Co2Ni2CuRu2 (space group Pm) | SevenNet-0 (machine-learned potential) | cell volume per atom 11.9 A^3/atom